First-principles data

- bare W(110), reaction Mo(CO)6 → Mo(CO)5* + CO* at a full inhibitor layer of pyrrole (bound by pyrrole → C4H4N* + ½ H2; 4.7 per nm²), 1.48 nm² cell: rev-vdW-DF2//r²SCAN+rVV10 (remark: not checked against measurements; an unconfirmed saddle; the inhibitors move aside, over an unknown barrier) ETS − E(separated reactants) 1.20 eV, ΔE‡ (from the adsorbed state) 1.75 eV, ETS(inhibited) − ETS(uninhibited), each at its best site 6.04 eV